Simulation summary

When a neutral selenium monovacancy (8-fold site) in tetragonal CsCu₄Se₃ (P4/mmm) (32-atom cell) is calculated with DFT-PBEsol, the density of states within about 0.4 eV of the Fermi energy is 0.585 states/eV per atom.
When As substituting for S (site 1 of 2) in SrGa2S4 (Cccm) (1 in 32) is calculated with optB88-vdW, the net spin magnetic moment per cell is 1 Bohr magnetons and the largest single-site spin moment (m_max) is 0.628 Bohr magnetons.
We ran SevenNet-0 (machine-learned potential) on the (110) surface plane of tetragonal Mn₂FePdNi₂ (P4mm) (7.7 Å film) and found that its surface energy γ is 1.3 J/m^2.
When orthorhombic CaSn₂Te₃ (Immm) is calculated with DFT (LDA), the CBM effective mass is 0.13 m₀.
We ran r2SCAN+rVV10 on antimony incorporated on the selenium sublattice in 2H-TaSe₂ (P6₃/mmc) (1 in 16) (remark: doubtful: it includes the strain energy of another functional's geometry) and found that its substitutional energy is 2.3 eV.
We ran DFT-PBEsol on cubic MgScRhZn (F4̄3m) and found that its K_0 is 104 GPa.
When a neutral sulfur monovacancy (next to 3 Mo) in trigonal ZrMoS₂Te₂ (P3m1) (24-atom cell) is calculated with r2SCAN-L, the density of states within about 0.4 eV of the Fermi energy is 0.537 states/eV per atom.
We ran AM05 on tetragonal Ag₆SiSO₈ (I4₁/amd) (remark: doubtful: it includes the strain energy of another functional's geometry) and found that its formation energy is -0.9 eV atom⁻¹.
We ran DFT-PBEsol on monoclinic Mg₂CdSe₃ (Cc) and found that its direction-averaged hole mass m_h (harmonic mean) is 0.401 m₀.
We ran DFT-PBEsol on a neutral cobalt monovacancy in cubic V₆RhCo (Pm3̄) (32-atom cell, from the pure elements) and found that its ΔE_f is 3.9 eV.
When monoclinic Ga₆As₃P₂Sb (Cm) is calculated with MACE-MPA-0 (machine-learned potential), the E_mix (ref. Ga₆P₅Sb and Ga₆As₅Sb, both Cm) is 25.35 meV per atom.
We ran r2SCAN+D3(BJ)-ATM on a neutral selenium-on-sulfur antisite (site 2 of 3) in orthorhombic Cd₆S₅Se (C222) (24-atom cell, from the pure elements) and found that its ΔE_f is 0.2 eV.